Relaxed structures from a DFT study of Se on O's site in HfZrO4 (P21)

They can include metastable forms and reference structures, such as a clean host or a free molecule. Learned potentials proposed many of the starting structures, and made any amorphous part.

A periodic cell (Hf16O63SeZr16), relaxed in r2SCAN with forces of up to 0.22 eV/Å left:
96
Lattice="-0.0046 0 10.5321 10.0993 0 5.2652 -0.0023 10.1551 5.266" pbc="T T T"
Se 1.996 0.376 2.184
Zr 1.091 2.745 2.498
O 2.865 3.246 3.369
O 0.138 1.391 3.922
O 0.186 6.378 3.876
O 5.385 1.311 3.976
O 0.166 3.895 4.073
O 7.955 0.678 4.576
O 2.862 5.79 4.558
O 3.012 0.685 4.704
Hf 3.877 2.537 5.13
Hf 1.207 0.038 5.426
Hf 6.288 0.019 5.525
Hf 1.171 5.137 5.458
O 2.104 8.205 5.823
O 7.205 3.248 5.946
O 2.187 3.287 5.966
O 9.867 1.351 6.423
O 4.853 6.336 6.444
O 4.873 1.29 6.539
O 4.858 3.817 6.679
O 2.13 0.71 7.208
O 7.233 0.719 7.226
O 2.145 5.788 7.203
O 7.192 5.753 7.163
Zr 1.17 2.575 7.714
Zr 6.266 7.552 7.712
Zr 1.235 7.722 7.686
Zr 6.219 2.567 7.767
Zr 8.982 0.05 8.048
Zr 3.865 0.01 8.061
Zr 3.849 5.096 8.074
Zr 8.9 5.142 8.08
Zr 4.258 10.087 8.195
O 2.879 3.244 8.619
O 7.945 3.278 8.605
O 3.053 8.146 8.585
O 7.952 8.28 8.567
O 0.129 1.294 9.065
O 5.251 6.316 9.133
O 0.212 6.397 9.121
O 5.213 1.269 9.164
O 0.187 3.832 9.316
O 5.227 3.795 9.344
O 0.193 8.93 9.316
O 5.368 8.838 9.393
O 2.798 0.745 9.824
O 7.894 0.76 9.838
O 7.881 5.819 9.835
O 2.877 5.762 9.878
Hf 3.838 2.535 10.381
Hf 8.913 2.574 10.372
Hf 3.879 7.589 10.376
Hf 8.905 7.624 10.355
Hf 6.228 0.005 10.674
Hf 1.145 5.114 10.673
Hf 6.199 5.079 10.702
O 2.156 3.284 11.25
O 7.213 3.277 11.232
O 2.193 8.35 11.198
O 7.226 8.324 11.241
O 9.886 1.296 11.727
O 4.847 6.341 11.746
O 4.848 1.27 11.773
O 9.892 6.382 11.75
O 9.812 8.91 11.813
O 4.829 3.809 11.929
O 9.901 3.84 11.924
O 4.875 8.894 11.953
O 7.148 0.702 12.473
O 2.109 5.758 12.466
O 7.197 5.774 12.455
Zr 6.225 2.596 12.99
Zr 1.171 7.633 12.961
Zr 6.241 7.624 13.013
Zr 8.872 0.003 13.258
Zr 3.844 5.083 13.331
Zr 8.933 5.135 13.326
O 2.892 8.315 13.834
O 7.928 3.269 13.859
O 7.95 8.358 13.86
O 5.222 6.346 14.387
O 0.148 8.869 14.477
O 5.215 3.818 14.583
O 5.229 8.891 14.604
O 7.897 5.835 15.087
Hf 8.886 2.568 15.607
Hf 3.857 7.595 15.612
Hf 8.938 7.654 15.599
Hf 1.03 10.153 15.74
Hf 6.209 5.068 15.941
O 7.272 8.372 16.489
O 9.888 6.398 16.993
O 9.931 8.925 17.145
O 9.836 3.896 17.16
O 4.914 8.855 17.202

A periodic cell (Hf16O63SeZr16, charge +2), relaxed in r2SCAN with forces of up to 0.21 eV/Å left:
96
Lattice="-0.0046 0 10.5321 10.0993 0 5.2652 -0.0023 10.1551 5.266" pbc="T T T"
Se 2.311 0.666 1.865
Zr 1.059 2.826 2.502
O 2.829 3.327 3.4
O 0.244 1.339 3.841
O 0.174 6.348 3.855
O 5.447 1.304 3.993
O 0.134 3.887 4.081
O 2.933 0.705 4.461
O 2.831 5.848 4.542
O 8.036 0.619 4.614
Hf 3.879 2.55 5.097
Hf 1.215 0.029 5.426
Hf 1.17 5.124 5.446
Hf 6.343 -0.001 5.524
O 7.198 3.216 5.938
O 2.078 8.261 5.869
O 2.207 3.287 5.981
O 4.835 6.32 6.43
O 4.854 1.251 6.468
O 9.845 1.348 6.48
O 4.85 3.788 6.662
O 7.173 5.724 7.144
O 2.187 0.725 7.226
O 2.149 5.785 7.197
O 7.179 0.692 7.263
Zr 1.174 2.574 7.718
Zr 6.271 7.517 7.684
Zr 1.245 7.67 7.703
Zr 6.199 2.546 7.754
Zr 3.85 5.059 8.05
Zr 8.942 0.058 8.092
Zr 8.877 5.136 8.057
Zr 4.369 10.061 8.24
O 7.938 8.245 8.549
O 7.943 3.237 8.582
O 3.006 8.278 8.588
O 2.874 3.197 8.678
O 0.165 1.254 9.066
O 5.222 6.303 9.103
O 0.192 6.393 9.11
O 5.042 1.248 9.165
O 0.196 3.825 9.316
O 5.253 3.795 9.332
O 0.248 8.949 9.281
O 5.4 8.794 9.417
O 7.894 0.772 9.842
O 2.853 5.802 9.829
O 7.862 5.801 9.812
Hf 8.861 7.548 10.341
Hf 3.877 2.634 10.448
Hf 8.913 2.571 10.368
Hf 3.871 7.565 10.354
O 2.62 0.829 10.535
Hf 1.139 5.135 10.665
Hf 6.193 5.086 10.698
O 7.238 3.281 11.229
O 2.245 8.4 11.231
O 2.178 3.403 11.297
O 7.25 8.304 11.258
O 9.913 1.284 11.698
O 4.85 6.344 11.733
O 9.893 6.362 11.734
O 4.933 1.301 11.772
O 4.843 3.827 11.925
O 9.908 3.826 11.921
O 4.911 8.865 11.941
O 9.811 8.9 11.883
O 2.125 5.828 12.441
O 7.202 5.756 12.448
O 7.153 0.668 12.49
Zr 6.25 2.599 12.984
Zr 1.168 7.627 12.965
Zr 6.27 7.586 13.03
Zr 3.927 10.086 13.215
Zr 3.826 5.105 13.329
Zr 8.938 5.111 13.319
O 7.953 3.238 13.864
O 2.841 8.416 13.896
O 7.956 8.37 13.875
O 5.202 6.343 14.384
O 0.089 8.811 14.472
O 5.208 3.809 14.562
O 5.231 8.879 14.59
O 7.882 5.839 15.072
Hf 8.894 2.571 15.606
Hf 3.833 7.61 15.621
Hf 8.944 7.651 15.587
Hf 0.774 10.053 15.822
Hf 6.202 5.056 15.922
Hf 6.219 10.143 15.937
O 7.274 8.369 16.48
O 9.879 6.403 16.986
O 9.82 3.909 17.14
O 9.948 8.92 17.126
O 4.909 8.856 17.19
Zr 8.871 10.132 18.496

A periodic cell (Hf16O63SeZr16, charge +4), relaxed in r2SCAN with forces of up to 0.39 eV/Å left:
96
Lattice="-0.0046 0 10.5321 10.0993 0 5.2652 -0.0023 10.1551 5.266" pbc="T T T"
O 0.115 1.275 1.213
Zr 1.121 2.737 2.511
Zr 4.682 0.15 2.846
O 2.919 3.189 3.353
O 0.272 1.278 3.857
O 0.158 6.356 3.871
O 0.188 3.843 4.034
O 5.486 1.468 4.093
O 2.892 0.453 4.237
O 2.805 5.89 4.551
O 8.041 0.627 4.657
Hf 3.949 2.641 5.152
Hf 1.162 5.088 5.412
Hf 6.323 0.032 5.587
O 2.196 3.283 5.929
O 7.23 3.271 5.941
O 2.219 8.576 6.093
O 4.834 1.289 6.506
O 4.824 6.363 6.46
O 4.838 3.841 6.635
O 2.187 0.766 7.086
O 2.103 5.822 7.143
O 7.296 0.783 7.228
O 7.188 5.769 7.153
Zr 1.168 2.576 7.704
Zr 6.226 2.609 7.744
Zr 0.929 7.471 7.699
Zr 6.273 7.547 7.701
Se 2.31 9.785 7.779
Zr 3.857 0.04 8.078
Zr 3.825 5.14 8.059
Zr 8.89 5.118 8.061
O 2.851 8.21 8.492
O 2.851 3.322 8.613
O 7.949 3.26 8.611
O 7.937 8.287 8.565
O 0.146 1.257 9.031
O 5.217 1.299 9.133
O 0.108 6.283 9.119
O 5.186 6.397 9.13
O 0.178 3.778 9.342
O 5.234 3.858 9.29
O 0.169 8.839 9.344
O 5.374 8.906 9.381
O 7.848 5.832 9.8
O 2.807 5.907 9.813
O 7.945 0.746 9.861
O 2.788 0.814 9.894
Hf 3.849 2.611 10.335
Hf 8.926 2.561 10.349
Hf 8.849 7.615 10.321
Hf 3.906 7.652 10.42
Hf 6.247 0.02 10.621
Hf 1.159 5.072 10.675
Hf 6.174 5.126 10.67
Hf 1.109 10.128 10.766
O 7.255 3.292 11.232
O 2.223 8.379 11.247
O 2.188 3.287 11.284
O 7.21 8.319 11.263
O 9.832 1.262 11.727
O 4.87 1.388 11.721
O 9.815 6.321 11.715
O 4.811 6.4 11.738
O 9.829 8.877 11.827
O 9.912 3.804 11.909
O 4.833 3.888 11.887
O 4.873 8.922 11.98
O 2.107 5.75 12.46
O 7.127 5.718 12.473
O 6.959 0.62 12.599
Zr 6.251 2.732 12.956
Zr 1.169 7.595 12.982
Zr 6.236 7.615 13.03
Zr 8.85 5.02 13.323
Zr 3.834 5.117 13.322
Zr 8.966 10.144 13.345
O 7.963 3.188 13.898
O 7.944 8.357 13.864
O 2.789 8.424 13.973
O 5.173 6.402 14.405
O 0.123 8.859 14.493
O 5.218 3.898 14.554
O 5.22 8.916 14.6
O 7.842 5.838 15.059
Hf 3.887 7.642 15.622
Hf 8.886 7.597 15.634
Hf 8.924 2.517 15.65
Hf 1.032 10.14 15.69
Hf 6.2 5.099 15.948
O 7.273 8.402 16.486
O 9.891 6.353 16.98
O 9.854 3.829 17.186
O 4.945 8.884 17.182
O 9.928 8.898 17.179
Zr 8.823 10.148 18.54

A periodic cell (Hf16O63SeZr16, charge -2), relaxed in r2SCAN with forces of up to 0.28 eV/Å left:
96
Lattice="-0.0046 0 10.5321 10.0993 0 5.2652 -0.0023 10.1551 5.266" pbc="T T T"
Se 2.061 0.409 2.171
Zr 1.073 2.743 2.499
O 2.836 3.282 3.371
O 0.127 1.395 3.911
O 0.196 6.371 3.878
O 5.515 1.316 4.037
O 0.148 3.897 4.08
O 7.989 0.639 4.596
O 2.856 5.804 4.564
O 2.981 0.726 4.726
Hf 3.868 2.525 5.109
Hf 1.202 0.052 5.422
Hf 1.167 5.143 5.459
O 2.106 8.209 5.822
O 7.207 3.255 5.945
O 2.196 3.308 5.973
O 9.867 1.362 6.435
O 4.817 6.317 6.454
O 4.834 1.287 6.559
O 4.869 3.808 6.684
O 2.109 0.71 7.223
O 7.221 0.707 7.218
O 2.138 5.791 7.214
O 7.184 5.766 7.155
Zr 1.158 2.569 7.713
Zr 6.213 7.596 7.711
Zr 1.25 7.733 7.684
Zr 6.218 2.54 7.756
Zr 8.98 0.053 8.039
Zr 3.856 0.013 8.053
Zr 3.848 5.077 8.073
Zr 8.881 5.155 8.078
Zr 4.311 10.059 8.244
O 7.998 8.255 8.546
O 2.87 3.231 8.62
O 7.93 3.296 8.602
O 3.076 8.152 8.596
O 0.142 1.293 9.073
O 5.233 6.268 9.134
O 0.209 6.393 9.123
O 5.202 1.259 9.155
O 0.177 3.826 9.315
O 0.219 8.933 9.305
O 5.22 3.769 9.35
O 5.479 8.718 9.412
O 2.8 0.732 9.815
O 7.882 0.787 9.821
O 7.882 5.816 9.846
O 2.864 5.753 9.878
Hf 8.903 7.626 10.347
Hf 3.831 2.524 10.389
Hf 8.895 2.581 10.373
Hf 3.889 7.582 10.372
Hf 1.027 0.001 10.496
Hf 6.22 0.008 10.667
Hf 1.134 5.111 10.672
Hf 6.188 5.073 10.702
Hf 6.236 10.141 10.77
O 2.14 3.284 11.241
O 7.211 3.297 11.229
O 2.211 8.368 11.202
O 7.253 8.298 11.274
O 4.887 1.279 11.739
O 9.878 1.307 11.722
O 4.852 6.343 11.756
O 9.889 6.388 11.754
O 9.827 8.92 11.805
O 4.791 3.822 11.922
O 9.902 3.848 11.925
O 4.874 8.888 11.947
O 7.154 0.702 12.468
O 2.107 5.772 12.455
O 7.19 5.763 12.464
Zr 6.17 2.573 12.983
Zr 1.175 7.643 12.955
Zr 6.254 7.624 13.013
Zr 3.834 5.098 13.344
Zr 8.919 5.125 13.334
O 2.905 8.303 13.83
O 7.914 3.278 13.861
O 7.965 8.363 13.866
O 5.229 6.35 14.404
O 0.175 8.864 14.476
O 5.19 3.833 14.584
O 5.256 8.892 14.565
O 7.888 5.852 15.09
Hf 8.86 2.545 15.584
Hf 3.876 7.617 15.617
Hf 8.945 7.668 15.602
Hf 6.201 5.07 15.953
O 7.303 8.413 16.487
O 9.886 6.405 16.992
O 4.882 8.862 17.109
O 9.947 8.934 17.135
O 9.825 3.903 17.16
Zr 8.853 10.134 18.544

A periodic cell (Hf16O63SeZr16, charge -1, atomic moments summing to 0.8 μB), relaxed in r2SCAN with forces of up to 0.38 eV/Å left:
96
Lattice="-0.0046 0 10.5321 10.0993 0 5.2652 -0.0023 10.1551 5.266" pbc="T T T"
Se 2.015 0.383 2.182
Zr 1.081 2.74 2.499
O 2.855 3.255 3.371
O 0.131 1.39 3.922
O 0.188 6.373 3.878
O 5.451 1.314 4.011
O 0.159 3.893 4.077
O 7.971 0.656 4.589
O 2.86 5.789 4.565
O 3.002 0.698 4.724
Hf 3.873 2.529 5.121
Hf 1.207 0.042 5.424
Hf 6.266 0.004 5.516
Hf 1.167 5.137 5.46
O 2.099 8.197 5.822
O 7.204 3.249 5.949
O 2.188 3.287 5.97
O 9.862 1.355 6.431
O 4.859 1.287 6.55
O 4.83 6.321 6.454
O 4.86 3.81 6.682
O 2.118 0.703 7.218
O 7.226 0.709 7.225
O 2.136 5.776 7.213
O 7.186 5.763 7.165
Zr 1.165 2.57 7.716
Zr 6.226 7.582 7.715
Zr 1.24 7.721 7.685
Zr 6.216 2.554 7.765
Zr 8.983 0.049 8.045
Zr 3.862 0.011 8.059
Zr 3.849 5.086 8.078
Zr 8.889 5.145 8.08
Zr 4.282 10.071 8.215
O 2.877 3.229 8.62
O 7.938 3.28 8.602
O 3.06 8.129 8.592
O 7.973 8.266 8.559
O 0.134 1.292 9.071
O 5.244 6.289 9.143
O 0.212 6.392 9.126
O 5.208 1.264 9.16
O 0.182 3.827 9.316
O 5.224 3.782 9.348
O 0.2 8.928 9.314
O 5.417 8.776 9.414
O 2.802 0.73 9.824
O 7.888 0.77 9.832
O 7.885 5.811 9.845
O 2.874 5.746 9.886
Hf 3.836 2.526 10.387
Hf 8.905 2.576 10.375
Hf 3.885 7.581 10.377
Hf 8.903 7.623 10.352
Hf 6.223 0.003 10.672
Hf 1.139 5.109 10.676
Hf 6.193 5.075 10.705
O 2.146 3.277 11.246
O 7.211 3.284 11.231
O 2.198 8.35 11.2
O 7.237 8.308 11.258
O 9.883 1.297 11.728
O 4.875 1.277 11.755
O 4.847 6.34 11.759
O 9.889 6.381 11.754
O 9.813 8.912 11.811
O 4.81 3.815 11.926
O 9.9 3.84 11.925
O 4.871 8.891 11.951
O 7.152 0.697 12.472
O 2.106 5.757 12.466
O 7.191 5.765 12.463
Zr 6.198 2.582 12.987
Zr 1.173 7.634 12.962
Zr 6.245 7.624 13.013
Zr 3.839 5.089 13.342
Zr 8.926 5.128 13.331
O 2.898 8.306 13.833
O 7.924 3.267 13.859
O 7.957 8.356 13.864
O 5.226 6.348 14.4
O 0.161 8.865 14.478
O 5.204 3.825 14.584
O 5.243 8.891 14.579
O 7.893 5.836 15.093
Hf 8.874 2.557 15.599
Hf 3.866 7.606 15.616
Hf 8.937 7.657 15.605
Hf 1.028 10.152 15.756
Hf 6.202 5.069 15.952
O 7.286 8.391 16.489
O 9.885 6.399 16.997
O 4.888 8.848 17.138
O 9.938 8.926 17.143
O 9.827 3.896 17.158
Zr 8.862 10.144 18.536

A periodic cell (Hf16O63SeZr16, charge +1, atomic moments summing to 0.8 μB), relaxed in r2SCAN with forces of up to 0.16 eV/Å left:
96
Lattice="-0.0046 0 10.5321 10.0993 0 5.2652 -0.0023 10.1551 5.266" pbc="T T T"
Se 2.058 0.411 2.28
Zr 1.077 2.796 2.485
O 2.856 3.263 3.375
O 0.177 1.369 3.884
O 0.184 6.379 3.88
O 5.395 1.322 3.991
O 0.155 3.896 4.07
O 2.953 0.667 4.588
O 7.967 0.668 4.592
O 2.851 5.813 4.559
Hf 3.881 2.559 5.118
Hf 1.172 0.019 5.455
Hf 6.289 0.021 5.537
Hf 1.169 5.133 5.455
O 7.198 3.237 5.937
O 2.127 8.293 5.858
O 2.186 3.285 5.962
O 9.902 1.346 6.434
O 4.853 6.33 6.444
O 4.837 1.279 6.515
O 4.847 3.815 6.661
O 2.149 0.712 7.19
O 7.222 0.729 7.234
O 7.19 5.735 7.154
O 2.15 5.8 7.194
Zr 1.167 2.577 7.713
Zr 6.284 7.529 7.709
Zr 1.236 7.707 7.697
Zr 6.206 2.572 7.755
Zr 3.862 0.001 8.076
Zr 8.957 0.041 8.055
Zr 3.85 5.093 8.071
Zr 8.896 5.147 8.079
Zr 4.356 10.069 8.175
O 2.876 3.233 8.621
O 7.939 3.27 8.599
O 3.054 8.176 8.579
O 7.962 8.268 8.567
O 0.136 1.283 9.06
O 5.246 6.316 9.131
O 0.209 6.393 9.116
O 5.199 1.268 9.16
O 0.187 3.827 9.309
O 5.227 3.796 9.334
O 0.208 8.928 9.307
O 5.396 8.823 9.408
O 7.913 0.759 9.841
O 7.874 5.822 9.832
O 2.777 0.732 9.911
O 2.87 5.776 9.867
Hf 3.837 2.543 10.384
Hf 8.908 2.578 10.365
Hf 3.878 7.593 10.375
Hf 8.897 7.616 10.362
Hf 6.238 0 10.664
Hf 1.139 5.119 10.661
Hf 6.19 5.082 10.698
O 7.219 3.273 11.227
O 2.195 8.351 11.207
O 2.151 3.289 11.251
O 7.239 8.335 11.256
O 9.878 1.292 11.719
O 4.842 6.345 11.746
O 9.897 6.384 11.748
O 4.857 1.268 11.766
O 9.833 8.916 11.835
O 4.827 3.811 11.922
O 9.9 3.84 11.916
O 4.872 8.9 11.962
O 7.194 5.77 12.45
O 7.129 0.682 12.488
O 2.1 5.747 12.462
Zr 6.228 2.602 12.982
Zr 1.175 7.62 12.967
Zr 6.237 7.619 13.013
Zr 3.839 5.091 13.329
Zr 8.928 5.128 13.321
O 2.886 8.315 13.848
O 7.93 3.261 13.859
O 7.947 8.364 13.865
O 5.219 6.348 14.389
O 0.146 8.867 14.491
O 5.209 3.821 14.572
O 5.229 8.888 14.607
O 7.896 5.836 15.083
Hf 8.887 2.564 15.603
Hf 3.86 7.601 15.618
Hf 8.939 7.646 15.597
Hf 0.983 10.132 15.768
Hf 6.207 5.066 15.928
O 7.283 8.37 16.49
O 9.886 6.398 16.992
O 9.815 3.905 17.141
O 4.938 8.841 17.188
O 9.932 8.922 17.153
Zr 8.862 10.152 18.534

A periodic cell (Hf16O63SeZr16, charge +3, atomic moments summing to 0.8 μB), relaxed in r2SCAN with forces of up to 0.20 eV/Å left:
96
Lattice="-0.0046 0 10.5321 10.0993 0 5.2652 -0.0023 10.1551 5.266" pbc="T T T"
O 0.056 1.309 1.208
Zr 1.13 2.934 2.438
Se 1.867 0.517 2.735
O 2.894 3.275 3.387
O 0.219 1.323 3.885
O 0.168 6.368 3.887
O 5.289 1.301 3.961
O 0.158 3.888 4.054
O 2.763 0.584 4.358
O 2.832 5.859 4.541
O 7.969 0.688 4.612
Hf 3.922 2.625 5.132
Hf 1.175 5.121 5.449
Hf 6.268 0.029 5.511
O 7.208 3.227 5.926
O 2.197 3.289 5.954
O 2.22 8.45 5.965
O 4.86 6.326 6.441
O 4.815 1.276 6.477
O 4.849 3.818 6.637
O 2.177 0.727 7.124
O 7.197 5.734 7.146
O 7.243 0.753 7.204
O 2.165 5.836 7.168
Zr 1.174 2.572 7.716
Zr 6.229 2.588 7.736
Zr 6.31 7.518 7.707
Zr 1.218 7.665 7.725
Zr 3.877 0.012 8.076
Zr 3.858 5.108 8.055
Zr 8.889 5.144 8.079
Zr 4.348 10.021 8.07
O 2.882 3.26 8.606
O 7.945 3.268 8.606
O 3.046 8.267 8.557
O 7.965 8.269 8.585
O 0.159 1.254 9.066
O 5.231 1.277 9.137
O 5.233 6.339 9.13
O 0.189 6.359 9.097
O 0.196 3.807 9.297
O 5.241 3.817 9.311
O 5.395 8.861 9.349
O 0.17 8.878 9.359
O 7.941 0.762 9.84
O 2.845 5.835 9.832
O 7.863 5.827 9.82
O 2.808 0.765 9.892
Hf 3.863 2.559 10.351
Hf 8.891 2.596 10.374
Hf 3.875 7.607 10.356
Hf 8.89 7.606 10.377
Hf 1.137 5.125 10.626
Hf 6.184 5.09 10.696
Hf 1.061 10.085 10.853
O 2.183 3.311 11.231
O 7.229 3.275 11.241
O 2.191 8.323 11.238
O 7.242 8.368 11.257
O 4.817 1.25 11.748
O 9.832 1.276 11.744
O 4.82 6.352 11.738
O 9.908 6.375 11.743
O 4.846 3.807 11.917
O 9.911 3.824 11.906
O 4.86 8.906 11.932
O 9.888 8.905 11.87
O 7.191 5.785 12.437
O 7.084 0.659 12.506
O 2.065 5.666 12.485
Zr 6.222 2.586 12.991
Zr 1.184 7.568 13.006
Zr 6.217 7.618 12.994
Zr 3.858 5.098 13.32
Zr 8.913 5.101 13.302
Zr 8.893 10.132 13.325
O 7.942 3.228 13.871
O 2.855 8.359 13.885
O 7.923 8.364 13.865
O 5.219 6.356 14.386
O 0.149 8.858 14.527
O 5.233 3.832 14.565
O 5.229 8.894 14.586
O 7.895 5.821 15.064
Hf 8.917 2.544 15.599
Hf 3.875 7.606 15.617
Hf 8.913 7.593 15.606
Hf 1.078 10.083 15.754
Hf 6.223 5.072 15.923
Hf 6.253 10.151 15.913
O 7.297 8.374 16.488
O 9.897 6.384 16.985
O 9.787 3.894 17.108
O 4.975 8.814 17.149
O 9.918 8.886 17.225
Zr 8.835 10.153 18.573

A periodic cell (Hf16O63SeZr16), relaxed in r2SCAN with forces of up to 0.31 eV/Å left:
96
Lattice="-0.0046 0 10.5321 10.0993 0 5.2652 -0.0023 10.1551 5.266" pbc="T T T"
O 2.334 0.892 1.773
Zr 1.292 2.848 2.23
Zr 3.849 0.042 2.787
O 2.929 3.249 3.343
Se 0.412 1.131 3.739
O 5.243 1.289 3.848
O 0.144 6.358 3.902
O 0.155 3.878 4.042
O 7.895 0.751 4.563
O 2.807 5.867 4.554
O 2.999 0.591 4.669
Hf 3.857 2.517 5.105
Hf 6.195 0.045 5.405
Hf 1.147 5.083 5.436
O 2.182 3.281 5.933
O 7.229 3.279 5.956
O 2.225 8.397 6.019
O 9.969 1.346 6.337
O 4.85 1.3 6.48
O 4.834 6.362 6.477
O 4.853 3.829 6.647
O 2.188 0.699 7.224
O 7.156 0.784 7.151
O 2.132 5.784 7.188
O 7.191 5.803 7.181
Zr 1.165 2.547 7.717
Zr 6.222 2.598 7.722
Zr 6.233 7.641 7.747
Zr 1.172 7.619 7.78
Zr 3.842 5.084 8.047
Zr 3.916 0.023 8.076
Zr 8.885 5.105 8.083
O 2.921 3.223 8.533
O 7.902 3.312 8.638
O 7.941 8.322 8.647
O 2.875 8.366 8.628
O 0.201 1.265 9.096
O 5.255 1.29 9.117
O 0.144 6.291 9.108
O 5.215 6.352 9.134
O 0.201 3.806 9.276
O 5.226 3.829 9.319
O 5.299 8.882 9.319
O 0.163 8.701 9.455
O 2.883 0.735 9.784
O 7.86 0.729 9.796
O 2.827 5.868 9.794
O 7.855 5.869 9.846
Hf 3.908 2.517 10.324
Hf 3.905 7.632 10.321
Hf 8.883 2.565 10.391
Hf 8.927 7.647 10.381
Hf 1.134 5.149 10.613
Hf 6.241 0.013 10.724
Hf 1.199 0.051 10.706
Hf 6.193 5.083 10.694
Hf 1.271 9.967 10.901
O 2.216 3.354 11.033
O 7.204 3.306 11.226
O 2.23 8.188 11.312
O 7.335 8.49 11.352
O 4.913 1.3 11.706
O 4.811 6.36 11.741
O 9.877 6.36 11.743
O 9.883 1.243 11.776
O 4.831 3.823 11.927
O 9.891 3.808 11.903
O 4.869 8.898 11.901
O 9.966 8.899 11.967
O 7.223 0.731 12.456
O 2.075 5.593 12.498
O 7.156 5.796 12.45
Zr 6.215 2.561 12.99
Zr 6.154 7.6 12.995
Zr 1.204 7.548 13.102
Zr 8.666 9.945 13.212
Zr 8.922 0.016 13.347
Zr 8.878 5.077 13.305
Zr 3.873 5.085 13.357
O 7.936 3.243 13.838
O 7.871 8.204 13.925
O 2.919 8.319 13.886
O 5.223 6.356 14.423
O 5.235 3.82 14.593
O 5.255 8.9 14.598
O 0.21 8.885 14.657
O 7.898 5.758 15.111
Hf 8.919 2.558 15.602
Hf 3.865 7.648 15.661
Hf 8.895 7.555 15.684
Hf 6.2 5.077 15.97
O 7.268 8.388 16.546
O 9.915 6.372 17.023
O 9.844 3.9 17.099
O 4.866 8.9 17.212
O 9.978 8.848 17.331

A periodic cell (Hf16O63SeZr16, charge +2), relaxed in r2SCAN with forces of up to 0.23 eV/Å left:
96
Lattice="-0.0046 0 10.5321 10.0993 0 5.2652 -0.0023 10.1551 5.266" pbc="T T T"
O 2.007 0.765 2.151
Zr 1.243 2.988 2.253
Zr 3.95 0.003 2.862
O 2.932 3.222 3.342
Se 0.662 0.875 3.432
O 5.286 1.294 3.872
O 0.123 6.32 3.913
O 0.16 3.795 4.028
O 7.89 0.74 4.538
O 2.775 5.899 4.537
O 3.049 0.606 4.71
Hf 3.87 2.532 5.124
Hf 6.201 0.072 5.436
Hf 1.138 5.074 5.44
O 2.201 3.307 5.931
O 7.216 3.287 5.944
O 2.251 8.45 6.058
O 10.056 1.414 6.23
O 4.852 1.316 6.518
O 4.838 6.376 6.484
O 4.852 3.846 6.638
O 7.173 0.834 7.131
O 2.138 5.804 7.171
O 7.206 5.846 7.154
O 2.208 0.669 7.258
Zr 1.177 2.528 7.668
Zr 6.218 2.618 7.711
Zr 6.232 7.629 7.743
Zr 1.187 7.611 7.781
Zr 3.84 5.085 8.039
Zr 3.925 0.028 8.118
Zr 8.864 5.119 8.067
O 2.917 3.212 8.536
O 7.911 3.318 8.618
O 7.909 8.341 8.689
O 2.861 8.394 8.679
O 0.134 1.224 8.945
O 0.147 6.288 9.104
O 5.212 6.368 9.141
O 5.287 1.297 9.172
O 0.209 3.782 9.258
O 5.232 3.849 9.299
O 5.282 8.904 9.327
O 0.153 8.687 9.493
O 7.999 0.739 9.71
O 2.83 5.858 9.793
O 7.837 5.88 9.836
O 2.863 0.762 9.912
Hf 3.913 2.561 10.324
Hf 3.902 7.613 10.339
Hf 8.827 2.593 10.375
Hf 8.914 7.621 10.4
Hf 1.141 0.011 10.625
Hf 1.122 5.14 10.587
Hf 6.261 0.045 10.717
Hf 6.177 5.106 10.687
Hf 1.345 9.921 10.889
O 2.216 3.335 11.066
O 7.201 3.323 11.207
O 2.246 8.133 11.357
O 7.388 8.563 11.443
O 10.038 1.254 11.456
O 9.881 6.355 11.75
O 4.818 1.28 11.771
O 4.787 6.354 11.759
O 4.837 3.829 11.91
O 9.869 3.796 11.894
O 4.874 8.908 11.924
O 9.974 8.894 11.961
O 7.273 0.843 12.365
O 7.155 5.819 12.432
O 2.026 5.504 12.522
Zr 6.196 2.596 12.997
Zr 6.111 7.572 13.016
Zr 1.212 7.521 13.131
Zr 8.565 9.821 13.153
Zr 8.877 5.084 13.303
Zr 3.852 5.07 13.365
O 7.906 3.278 13.827
O 2.906 8.358 13.923
O 7.822 8.162 13.976
O 5.199 6.353 14.433
O 5.222 3.829 14.584
O 5.26 8.907 14.63
O 0.19 8.844 14.668
O 7.901 5.759 15.113
Hf 8.897 2.558 15.558
Hf 8.895 7.547 15.712
Hf 3.855 7.656 15.676
Hf 6.201 5.079 15.958
O 7.332 8.486 16.6
O 9.93 6.384 17.032
O 9.796 3.937 17.071
O 4.917 8.919 17.224
O 10.027 8.86 17.369
Zr 8.861 10.113 18.561
